Calculated properties

TiO2(101) (anatase, clean surface), ordered monolayer of the carboxylic acid C7H6O2 (R-COOH → RCOO* + H*, R = phenyl, H* on a surface anion), grafting density 3.45 molecules/nm², 2 per simulation cell
functional: optB88-vdW on rev-vdW-DF2 geometries
remark: this kind of calculation missed its lab check; such changes were mostly too negative
work function change upon coating (vacuum level shift, no band bending): -1.54 eV

wurtzite AlN with In on 33.3% of the cation sites, stress-free, one quasi-random Al32In16N48 cell
functional: r²SCAN+rVV10
CN_eff(Al): 4.0
mean Al bond length: 1.909 angstrom
CN_eff(In): 4.0
mean In bond length: 2.128 angstrom
CN_eff(N): 3.7
mean N bond length: 1.951 angstrom

S at the Cu Σ11 (332) symmetric tilt GB with [1-10] tilt axis (fcc), X_Cu substitutional at the GB, distance to GB plane 0.7 Å, one X atom per 1.20 nm²
functional: DFT (r2SCAN)
remark: this method missed its lab check
solute segregation energy, referenced to a substitutional site in bulk Cu (negative values favour segregation): -0.38 eV

SiHMe3 adsorbed on bare Co(0001), coverage 1.19 per nm², reacted: split into SiC3H9 (on Co) and H (on Co), 1 Si-H bond opened
functional: rev-vdW-DF2
remark: the same calculation in r2SCAN+rVV10 missed its lab check; other products may be lower
energy of reactive adsorption from the gas phase, negative for exothermic adsorption: -1.28 eV